Calculated properties

| formula | case | functional | remark | Bader net atomic charge (NAC) of Hf [e] | summed ligand Bader charge [e] | outward relaxation of the Hf atom [angstrom] | minimum Hf-surface bond length [angstrom] | remaining back-bond count of the Hf atom to the surface |
|---|---|---|---|---|---|---|---|---|
| non-crystalline HfF4 | top Hf atom (originally bonded to 6 F) carrying 4 NMe2 (the surface has 4 F fewer), lateral cell area of 1.39 nm² | r2SCAN+rVV10 | a state may be metastable; one site of one small amorphous model | 2.56 | -2.14 | 2.93 | 2.27 | 1 |